Compound & Symmetry & Case & measured & Method & Remark & Result \\
\hline
AlY3N4 & P-43m & neutral interstitial F atom, 32-atom supercell, referenced to the pure elements & - & r²SCAN & - & defect formation energy -4.6 eV \\
θ-aluminum(III) oxide & - & (100) slab, 11.6 Å slab & Al2O3 (phase not stated): mean surface energy 0.905 J/m² (face) & GGA-PBEsol & doubtful: it includes the strain energy of another functional's geometry & surface energy per unit area 0.8 J/m² \\
MgZnSe2 & P3m1 & - & - & MACE-MPA-0 (machine-learned potential) & - & G_Hill 20.52 GPa; Young's modulus (Voigt–Reuss–Hill average) 54.21 GPa; second-order elastic constant C11 80.49 GPa; second-order elastic constant C12 39.92 GPa; second-order elastic constant C13 30.56 GPa; second-order elastic constant C33 91.75 GPa \\
zirconium(III) nitride (ZrN) & P63/mmc & (10-10) slab, 5.5 Å slab & - & optB86b-vdW & - & density of states N(E) averaged over approximately E_F ± 0.2 eV 0.455 states/eV per atom \\
NiCoHfSi2 & I-4m2 & - & - & GGA-PBE & - & second-order elastic constant C13 140.5 GPa; second-order elastic constant C33 300.5 GPa; second-order elastic constant C44 100.5 GPa; maximum site-projected spin moment 0.516 Bohr magnetons \\
InGaSb2 & P1 & neutral Ga-on-Sb antisite (next to 3 Ga and 1 In), 36-atom cell, from the pure elements & - & LDA & doubtful: it includes the strain energy of another functional's geometry & defect formation energy 1.2 eV \\
Ag3KSe2 & C2/m & - & - & GGA-PBE & doubtful: it includes the strain energy of another functional's geometry & ΔH_f -0.4 eV atom⁻¹ \\
Zn3MgO4 & Cmc21 & - & - & r²SCAN & - & ΔH_f -2.0 eV atom⁻¹ \\
SnGe6Si & P3m1 & neutral Sn vacancy, 32-atom supercell, referenced to the pure elements & - & MACE-MPA-0 (machine-learned potential) & - & defect formation energy 1.1 eV \\
TiHfMg4O8 & C2/m & neutral interstitial H atom, 28-atom supercell, referenced to the pure elements & - & SevenNet-l3i5 (machine-learned potential) & - & defect formation energy 1.1 eV \\
MoTa6 & C2/m & (001) slab, 14.5 Å slab & - & GGA-PBE & doubtful: it includes the strain energy of another functional's geometry & surface energy per unit area 2.8 J/m² \\
marcasite-type FeSe2 & Pnnm & (100) surface, 16.5 Å film & - & WC & - & workfunction 4.6 eV \\